First-principles data

InBa2O3F (P4/nmm); DFT-PBEsol; lowest optical phonon at the zone centre (negative if imaginary) 40.30 cm⁻¹
NaBVO4 (I-4); DFT-PBEsol; lowest optical phonon at the zone centre (negative if imaginary) 130.4 cm⁻¹
Al2Cd2Se5 (P-3m1), same cell size and shape as Mg2Al2Se5; PBEsol+D3(BJ); lowest optical phonon at the zone centre (negative if imaginary) 25.63 cm⁻¹
SbNTe (P21/c), +3% (001) biaxial strain; HSE06+D3(BJ) (remark: doubtful: the result may have an error that comes from the set-up or the analysis); lowest optical phonon at the zone centre (negative if imaginary) -29.59 cm⁻¹